First-principles data

amorphous Si<sub>3</sub>N<sub>4</sub> with 4.3×10¹⁴ cm⁻² NH<sub>2</sub> and 4.3×10¹⁴ cm⁻² NH, MoO2Cl2 adsorbed on a full inhibitor layer of methanesulfonic acid (bound by MeSO3H + NH2* → CH3SO3* + NH3; 3.4 per nm²), supercell area of 1.16 nm²; transition-state theory on HSE06-D3(BJ)//r2SCAN+rVV10 (remark: not checked against measurements; one patch of a glass that a learned potential made; the slab has a lower form; with estimated vibrations); Arrhenius parameter E<sub>a</sub> of molecular desorption at 400 °C: 0.89 eV; log10 of the molecular desorption rate constant in s⁻¹ at 250 °C: 9.2; log10 of the molecular desorption rate constant in s⁻¹ at 400 °C: 11.1; log10 of the molecular desorption rate constant in s⁻¹ at 550 °C: 12.3
W(110) (clean surface), dicarbonyl(methylcyclopentadienyl)(nitrosyl)molybdenum adsorbed, supercell area of 1.13 nm²; transition-state theory on r2SCAN+rVV10 (remark: the adsorbed molecule has a nearly broken bond); Arrhenius parameter E<sub>a</sub> of molecular desorption at 250 °C: 7.10 eV; log10(A<sub>des</sub> / s⁻¹) for molecular desorption at 250 °C: 21.7; log10 of the molecular desorption rate constant in s⁻¹ at 150 °C: -62.9; log10 of the molecular desorption rate constant in s⁻¹ at 250 °C: -46.7; log10 of the molecular desorption rate constant in s⁻¹ at 350 °C: -35.7; log10 of the molecular desorption rate constant in s⁻¹ at 450 °C: -27.8
bare Co(0001), tetrakis(dimethylamido)hafnium adsorbed on a full inhibitor layer of 3-hexyne (bound by hexyne → C6H9* + ½ H2; 3.4 per nm²), less one molecule per cell,, 1.47 nm² cell; transition-state theory on r2SCAN+rVV10 (remark: not checked against measurements; with estimated vibrations); Arrhenius parameter E<sub>a</sub> of molecular desorption at 250 °C: 0.78 eV; log10(A<sub>des</sub> / s⁻¹) for molecular desorption at 250 °C: 19.1; log10 of the molecular desorption rate constant in s⁻¹ at 150 °C: 9.8; log10 of the molecular desorption rate constant in s⁻¹ at 250 °C: 11.6; log10 of the molecular desorption rate constant in s⁻¹ at 350 °C: 12.8
bare TiN(100), CF3COOH adsorbed, 1.16 nm² cell; transition-state theory on rev-vdW-DF2//r2SCAN+rVV10 (remark: not checked against measurements); Arrhenius parameter E<sub>a</sub> of molecular desorption at 250 °C: 1.21 eV; log10 of the molecular desorption rate constant in s⁻¹ at 150 °C: 3.8; log10 of the molecular desorption rate constant in s⁻¹ at 250 °C: 6.6; log10 of the molecular desorption rate constant in s⁻¹ at 350 °C: 8.5; log10 of the molecular desorption rate constant in s⁻¹ at 450 °C: 9.8
amorphous Al2O3 with 7.2 OH per nm², bis(cyclopentadienyl)dihydridomolybdenum adsorbed on a full inhibitor layer of (dimethylamino)trimethylsilane (bound by SiMe3(NMe2) + H* → SiC3H9* + C2H7N; 2.7 per nm²), 1.11 nm² cell; transition-state theory on optB88-vdW//r2SCAN+rVV10 (remark: not checked against measurements; one patch of a glass that a learned potential made; the slab has a lower form; with estimated vibrations); Arrhenius parameter E<sub>a</sub> of molecular desorption at 250 °C: 0.74 eV; log10 of the molecular desorption rate constant in s⁻¹ at 150 °C: 8.1; log10 of the molecular desorption rate constant in s⁻¹ at 250 °C: 9.9; log10 of the molecular desorption rate constant in s⁻¹ at 350 °C: 11.0
non-crystalline SiO<sub>2</sub> with 4.1 surface OH groups per square nanometer, tetrakis(ethylmethylamido)hafnium adsorbed on a full inhibitor layer of butylphosphonic acid (bound by BuPO3H2 + OH* → PC4H10O3* + H2O; 3.4 per nm²), less one molecule per cell,, supercell area of 1.45 nm²; transition-state theory on ωB97M-V//r2SCAN+rVV10 (remark: not checked against measurements; one patch of a glass that a learned potential made; the slab has a lower form; with estimated vibrations); Arrhenius parameter E<sub>a</sub> of molecular desorption at 250 °C: 1.75 eV; log10 of the molecular desorption rate constant in s⁻¹ at 150 °C: 3.9; log10 of the molecular desorption rate constant in s⁻¹ at 250 °C: 8.0; log10 of the molecular desorption rate constant in s⁻¹ at 350 °C: 10.6
Mo(110) (clean surface), MoO2Cl2 adsorbed on a full inhibitor layer of trimethylamine (bound by NMe3 → C3H8N* + ½ H2; 3.3 per nm²), supercell area of 1.54 nm²; transition-state theory on r2SCAN+rVV10 (remark: not checked against measurements; with estimated vibrations); Arrhenius parameter E<sub>a</sub> of molecular desorption at 400 °C: 4.70 eV; log10(A<sub>des</sub> / s⁻¹) for molecular desorption at 400 °C: 18.2; log10 of the molecular desorption rate constant in s⁻¹ at 250 °C: -27.2; log10 of the molecular desorption rate constant in s⁻¹ at 400 °C: -17.0; log10 of the molecular desorption rate constant in s⁻¹ at 550 °C: -10.6
bare Cu(111), HfI4 adsorbed on a full inhibitor layer of 3-hexyne (bound by hexyne → C6H9* + ½ H2; 2.7 per nm²), less one molecule per cell,, 1.48 nm² cell; transition-state theory on rev-vdW-DF2//r2SCAN+rVV10 (remark: not checked against measurements; the inhibitors move aside, over an unknown barrier; with estimated vibrations); Arrhenius parameter E<sub>a</sub> of molecular desorption at 250 °C: 2.12 eV; log10 of the molecular desorption rate constant in s⁻¹ at 150 °C: -7.1; log10 of the molecular desorption rate constant in s⁻¹ at 250 °C: -2.2; log10 of the molecular desorption rate constant in s⁻¹ at 350 °C: 1.0
Ru(0001) (clean surface), bis(cyclopentadienyl)ruthenium adsorbed on a full inhibitor layer of butanethiol (bound by BuSH → C4H9S* + ½ H2; 5.7 per nm²), supercell area of 1.57 nm²; transition-state theory on r2SCAN+rVV10 (remark: not checked against measurements; with estimated vibrations); Arrhenius parameter E<sub>a</sub> of molecular desorption at 250 °C: 0.40 eV; log10(A<sub>des</sub> / s⁻¹) for molecular desorption at 250 °C: 16.3; log10 of the molecular desorption rate constant in s⁻¹ at 150 °C: 11.5; log10 of the molecular desorption rate constant in s⁻¹ at 250 °C: 12.4; log10 of the molecular desorption rate constant in s⁻¹ at 350 °C: 13.0
non-crystalline HfO<sub>2</sub> with 6.7 surface OH groups per square nanometer, dichlorobis(cyclopentadienyl)hafnium adsorbed on a full inhibitor layer of butanethiol (bound by BuSH + OH* → C4H9S* + H2O; 3.3 per nm²), less one molecule per cell,, supercell area of 1.19 nm²; transition-state theory on ωB97M-V//r2SCAN+rVV10 (remark: not checked against measurements; one patch of a glass that a learned potential made; with estimated vibrations); Arrhenius parameter E<sub>a</sub> of molecular desorption at 250 °C: 0.84 eV; log10 of the molecular desorption rate constant in s⁻¹ at 150 °C: 7.6; log10 of the molecular desorption rate constant in s⁻¹ at 250 °C: 9.6; log10 of the molecular desorption rate constant in s⁻¹ at 350 °C: 10.9
non-crystalline TiO<sub>2</sub> with 4.1 surface OH groups per square nanometer, (cyclopentadienyl)trimethoxohafnium adsorbed, supercell area of 1.46 nm²; transition-state theory on optB88-vdW//r2SCAN+rVV10 (remark: not checked against measurements; one patch of a glass that a learned potential made); Arrhenius parameter E<sub>a</sub> of molecular desorption at 250 °C: 2.09 eV; log10 of the molecular desorption rate constant in s⁻¹ at 150 °C: -1.1; log10 of the molecular desorption rate constant in s⁻¹ at 250 °C: 3.7; log10 of the molecular desorption rate constant in s⁻¹ at 350 °C: 6.9; log10 of the molecular desorption rate constant in s⁻¹ at 450 °C: 9.3
clean TiC(100) surface, MoO2Cl2 adsorbed, supercell area of 1.21 nm²; transition-state theory on optB88-vdW//r2SCAN+rVV10 (remark: not checked against measurements); Arrhenius parameter E<sub>a</sub> of molecular desorption at 250 °C: 3.28 eV; log10 of the molecular desorption rate constant in s⁻¹ at 150 °C: -19.6; log10 of the molecular desorption rate constant in s⁻¹ at 250 °C: -12.1; log10 of the molecular desorption rate constant in s⁻¹ at 350 °C: -7.1; log10 of the molecular desorption rate constant in s⁻¹ at 450 °C: -3.5